First-principles data

formula, symmetry, method, calculated lowest direct band-gap energy E_dir [eV]
BeS2Zn, "P-4m2, tetragonal", LDA, 2.961